Calculated properties

Al₇BN₈ (Cm), substitutional Ir on the B site, chemically ordered alloy by DFT-r2SCAN (remark: the spin is unsure) → local magnetic moment on the Ir atom in charge state 0, within its PAW sphere 1.20 μB, local magnetic moment on the Ir atom in charge state -3, within its PAW sphere 0.63 μB